DFT results

At the ωB97M-V//ωB97X-D3(BJ) level, the gas-phase ion-pair formation e⁻ + Ti(MeCp)H3 → Ti(MeCp)H2⁺ (rearranged) + H⁻ + e⁻ (remark: not checked against measurements; unsure, as CCSD(T) disagrees) shows a thermochemical threshold energy at 0 K of 7.86 eV.